DFT results

HSE03 predicts that CaZnO₂ [R3m, #160] (R3m site ordering, fraction of unlike pairs = 38%) (remark: doubtful: it includes the strain energy of another functional's geometry) has an energy relative to the R-3m order with 25% unlike pairs of -4.950 meV/atom. PET-MAD-S 1.6 (machine-learned potential) gives TaNbCN [R3̄m, #166] (R3̄m site ordering, fraction of unlike pairs = 38%) an energy relative to the R-3m order with 25% unlike pairs of -4.165 meV/atom. PET-OMat-S (machine-learned potential) gives ordered Sc₀.₅Al₀.₅N [R3̄m, #166] an energy relative to the R-3m order with 25% unlike pairs of -4.890 meV/atom. rigid-ion Morse (force field) gives MgZnO2 [R-3m] (R-3m order with 38% unlike pairs) an energy relative to the R-3m order with 25% unlike pairs of -0.118 meV/atom.